Simulation summary

| Crystal | Symmetry | System | Theory | Remark | Net moment [μB/atom] |
|---|---|---|---|---|---|
| PtRhCo₈ | No. 11 | superlattice with 2/2 periodicity | PBEsol | - | 1.44 |
| cobalt difluoride | No. 136 | - | PBEsol | - | 1.00 |
| Li₂MnBr₂Cl₂ | No. 65 | superlattice with 1/1 periodicity | r2SCAN | - | 0.71 |
| FeCoSi | No. 62 | - | r2SCAN | doubtful: it relaxed to a cell whose proportions differ from the given one's by over 8% | 1.00 |
| Fe₄Ni₂AlGa | No. 115 | superlattice with 1/1 periodicity | PBEsol | - | 1.17 |
| KRbGd2Se2S2 | P2/m | 1 + 1 superlattice | LC-ωPBE | - | 1.75 |
| MnFeCo2Ge2 | Pmc21 | 1 + 1 superlattice | r2SCAN | - | 1.21 |
| Mg₄Co₂Zn₃Cd₃ | No. 166 | superlattice with 1/1 periodicity | HSE06 | - | 0.29 |